First-principles data

We ran r2SCAN+rVV10 on LiInTe2 (R-3m) and found that its volume per atom is 26.9 Å3/atom.
We ran r2SCAN+rVV10 on HgBe3F6 (R3m) and found that its volume per atom is 17.1 Å3/atom.
We ran rev-vdW-DF2 on InSbTe (Pnma) and found that its volume per atom is 33.5 Å3/atom.
We ran r2SCAN meta-GGA on SnZnK2Se4 (P4/nbm) and found that its volume per atom is 27.5 Å3/atom.